Simulation summary

| Compound | System | Functional | Remark | Quadrupole coupling eQVzz/h of ²⁵Mg [MHz] | Net spin on the atom (in its Voronoi cell) [electrons] |
|---|---|---|---|---|---|
| MgO | Ga(Mg), charge 0, spin 1/2, about Oh symmetry, nucleus: Mg with 6 O at 2.10 to 2.11 Å, 5.16 Å from the atom with the most spin, mean of 24 alike | PBEsol on HSE06 geometries | this charge is never the stable one | 0.17 | 0.001 |